Simulation summary

r2SCAN run on RbAgHfF6 (space group P-31c) finished: n-type DOS effective mass = 0.70 mₑ, 300 K effective density of conduction-band states NC = 1.5e+19 cm⁻³, energy separation between the two lowest conduction bands = 0.56 eV, valence band DOS mass = 43 mₑ, effective valence band density of states (300 K) = 7.2e+21 cm⁻³, splitting of the top two valence bands = 0.00 eV
r2SCAN run on ZnRaOS (space group #63) finished: me* along a = 0.17 mₑ, effective mass of electrons along the crystallographic b axis = 0.25 mₑ, effective mass of electrons along the crystallographic c axis = 0.38 mₑ
r2SCAN run on V₂Cr₂MgS₈ (space group #44) finished: Vzz at the Mg nucleus = -0.44 ×10²¹ V/m², EFG asymmetry parameter η at the Mg site = 0.71, Mg quadrupolar coupling constant CQ (absolute value) = 2.14 MHz, highest Mg NQR frequency = 0.594 MHz, Vzz at the Cr nucleus = 1.00 ×10²¹ V/m², EFG asymmetry parameter η at the Cr site = 0.29
r2SCAN run on SnAlAu₄Mg₂ (space group #166) finished: dNN(Au–Al) = 2.66 Å, dNN(Mg–Au) = 2.72 Å, dNN(Au–Sn) = 2.95 Å
r²SCAN shifted to the HSE06 gap+SOC run on WTl₃O₃F₃ (space group #146) finished: ordinary index no at 589 nm (E ⊥ c) = 2.15, refractive index along the c axis at 589 nm = 2.04
r2SCAN run on Zn₃NaRb₄F₁₂ (space group #229) finished: magnetic moment per atom = 0.05 μB per atom
r2SCAN run on Ca₆ON₂F₃ (space group #12) finished: elastic constant C46 = -16.5 GPa
r²SCAN+U run on CrBaCsF₆ (space group #74) finished: heat of formation = -3.46 eV per atom
r2SCAN run on LaNi4Al6 (space group P-6m2) finished: product of resistivity and electron mean free path along the least favourable axis = 20.2 ×10⁻¹⁶ Ω m²
r2SCAN run on Ga₂Rh₅Fe (space group #139) finished: product of resistivity and electron mean free path along the least favourable axis = 13.9 ×10⁻¹⁶ Ω m², spin polarisation of the current = -2 %
r²SCAN+rVV10 run on BiBa₄SbAt₂ (space group #10) finished: number of 5s electrons per antimony atom in filled states = 1.8, antimony 5s band centre (filled states only, valence band top at zero) = -7.38 eV, number of 5p electrons per antimony atom in filled states = 5.0, antimony 5p band centre (filled states only, valence band top at zero) = -0.55 eV, number of 6p electrons per astatine atom in filled states = 5.7, astatine 6p band centre (filled states only, valence band top at zero) = -3.48 eV
r2SCAN run on Zn₃Pd₂ (space group #166) finished: product of resistivity and electron mean free path along the least favourable axis = 21.7 ×10⁻¹⁶ Ω m²